Calculated properties

With HSEsol, we obtain for Sn3TiSe8 (space group P2/m) (+3.6% uniaxial deformation along [100], cell otherwise fixed) a density of states within about 0.4 eV of the Fermi energy of 0.164 states/eV per atom.
Calculations on Bi4S3 (space group R-3m) with DFT-LDA yield a density of states within about 0.4 eV of the Fermi energy of 0.158 states/eV per atom.